compound, system, functional, total magnetic moment per atom [μB per atom]
Fe4Ir, "(110) film, about 9 Å thick ({310} on the underlying cubic axes)", GAM, 2.5